Computed values

a single Pt adatom on Co(0001) under 1.5% of biaxial tension
functional: RPBE
distance to the nearest Co atom (at its lowest site): 2.43 Å
height above the clean surface's outermost atom (at its lowest site): 1.92 Å
Bader charge (at its lowest site): -0.52 e
magnitude of its Hirshfeld spin moment (at its lowest site): 0.62 μB
energy in the hcp hollow less that in the fcc hollow: -0.134 eV